Within DFT-LDA, zinc-blende ZnSe in F-43m (at 0.5 GPa) (remark: doubtful) is found to have an ε(0) of 10.0. In the lab, ZnSe (zincblende, F-43m) at ambient pressure shows a static permittivity of 9.2.

Pb$_5$SnTe$_6$ in No. 164 was studied in GFN1-xTB (tight binding) (remark: without LO-TO splitting), where its highest optical phonon frequency at Γ equals 191 cm^-1.

TaPdCu in No. 187 was studied in HSE06 hybrid DFT, where its single-crystal elastic constant C13 equals 98.54 GPa, its single-crystal elastic constant C33 equals 425.3 GPa, its single-crystal elastic constant C44 equals 36.53 GPa, its VRH Poisson's ratio equals 0.357, its polycrystalline longitudinal elastic wave velocity v$_l$ equals 4.649 km s⁻¹ and its aggregate shear-wave velocity V$_S$ equals 2.194 km s⁻¹.

LaHS$_2$ in No. 11 was studied in r2SCAN meta-GGA (remark: doubtful), where its hole conductivity effective mass (directional harmonic mean) equals 0.765 m0.

Within r2SCAN meta-GGA, BeCdSeTe in No. 25 (+1.5% [001] uniaxial strain) is found to have a longest center-to-vertex distance in the Te coordination polyhedron of 2.469 Å and an average lateral strain of -0.556 %.

Ti$_2$Zr$_2$N$_3$ in No. 12 was studied in r2SCAN meta-GGA, where its heat of formation equals -1.69 eV per atom.

Within HSE06 hybrid DFT, Ta5WCN5 in P3m1, trigonal is found to have a heat of formation of -0.94 eV per atom.

Hg$_4$CdSe$_2$Te$_3$ in No. 44 was studied in DFT (PBEsol), where its G$_{Hill}$ equals 14.10 GPa, its Young's modulus (Voigt–Reuss–Hill average) equals 38.34 GPa, its VRH Poisson's ratio equals 0.359, its polycrystalline longitudinal elastic wave velocity v$_l$ equals 2.923 km s⁻¹, its aggregate shear-wave velocity V$_S$ equals 1.370 km s⁻¹ and its Debye characteristic temperature from elastic data equals 144.4 K.

Within r2SCAN meta-GGA, Cd2HgS2Te in P3m1 is found to have a volume per atom of 28.6 Å3/atom.

Mg$_2$ScNi$_3$ in No. 123 was studied in DFT-LDA (remark: doubtful: it includes the strain energy of another functional's geometry), where its heat of formation equals -0.25 eV per atom.

Within CHGNet 0.3.0 (machine-learned potential), CsSrH$_2$F in No. 123 ((001) plane strained biaxially by +3%) is found to have an elastic strain energy of 5.612 meV atom⁻¹ and an average in-plane normal stress (+ tensile, − compressive) of 1.318 GPa.

Pd$_3$Te$_2$ in No. 155 was studied in DFT (PBEsol), where its volume per atom equals 20.8 Å3/atom.

Within DFT (PBEsol), Zr$_4$Fe$_2$Pt$_2$Bi$_3$Sb in No. 5 is found to have a wavenumber of the lowest-lying optical phonon at the Brillouin zone centre (negative if imaginary) of 78.98 cm^-1.

D019 Ti$_3$Ga was studied in r2SCAN meta-GGA (remark: without LO-TO splitting), where its highest optical phonon frequency at Γ equals 297 cm^-1.

Within r2SCAN+D3(BJ), BaYCuS$_3$ in No. 63 is found to have a volume per atom of 22.7 Å3/atom.

Within PET-MAD-S 1.6 (machine-learned potential), AuAlSSe in I212121 (remark: without LO-TO splitting) is found to have a highest optical phonon frequency at Γ of 408 cm^-1.

Ca2LaNbO6 in R3 was studied in HSE06+BSE (remark: doubtful), where its binding energy of the lowest Q = 0 exciton equals 1.127 eV, its energy of the lowest optically active exciton equals 4.611 eV and its index of refraction n at a wavelength of 589 nm accounting for electron-hole attraction equals 2.140.

strontium hexafluorogermanate (SrGeF$_6$) in No. 148 was studied in DFT-LDA (remark: doubtful: it includes the strain energy of another functional's geometry), where its heat of formation equals -3.26 eV per atom.

AuSn$_2$Bi$_3$ in No. 9 was studied in HSE06 hybrid DFT, where its volume per atom equals 37.0 Å3/atom.

Within HSE03, HfRuIrTl in F-43m is found to have a calculated electronic band gap of 0.00 eV.

RbKPdBr3Cl in Pm was studied in PET-MAD-S 1.6 (machine-learned potential), where its bulk modulus K equals 12 GPa.

Within r2SCAN meta-GGA, ordered W$_{0.5}$Mo$_{0.5}$ in No. 65 is found to have an electron-phonon coupling parameter of 0.334 and an electronic mean free path ℓ at 300 K of 15.67 nm.

AuRhS$_2$ in No. 166 was studied in HISS, where its single-crystal elastic constant C13 equals 92.12 GPa, its single-crystal elastic constant C33 equals 349.9 GPa, its single-crystal elastic constant C44 equals 23.08 GPa, its VRH Poisson's ratio equals 0.346, its polycrystalline longitudinal elastic wave velocity v$_l$ equals 4.708 km s⁻¹ and its aggregate shear-wave velocity V$_S$ equals 2.284 km s⁻¹.

Within HSE06 hybrid DFT, InGaSb2 in P3m1 is found to have a volume per atom of 32.0 Å3/atom.

Within HSE06 hybrid DFT, Nb$_4$Rh$_4$Bi$_3$Sb in No. 215 is found to have a DOS within ~0.4 eV of E$_F$ of 0.450 states/eV per atom, a spin polarization near the Fermi level of 65.85 % and a maximum atom-resolved spin moment of 1.671 μB.

CaMg$_6$Y in No. 123 was studied in r2SCAN meta-GGA, where its DOS within ~0.2 eV of E$_F$ equals 0.690 states/eV per atom.

Al5AsSb4 in R3m was studied in HSE06 hybrid DFT, where its calculated electronic band gap equals 1.09 eV.

Within SOGGA, LuPdP in No. 38 is found to have a calculated electronic band gap of 0.00 eV.

silicon dioxide (SiO$_2$) in No. 72 ((010) plane strained biaxially by -2.4%) was studied in r2SCAN meta-GGA, where its longest center-to-vertex distance in the Si coordination polyhedron equals 1.624 Å and its strain perpendicular to the (010) plane equals 1.012 %.

CsAgHfF$_6$ in No. 149 (sheared by +4.5% between the [1-100] and [11-20] axes) was studied in AK13, where its calculated electronic band gap equals 5.58 eV.

Within vdW-DF2, Co$_2$MnFe in No. 123 is found to have a total magnetic moment per atom of 2.24 μB per atom.

Within r2SCAN meta-GGA, MgAgCl$_3$ in No. 162 ((11-20) plane strained biaxially by +1.2%) is found to have a volume per atom of 23.5 Å3/atom.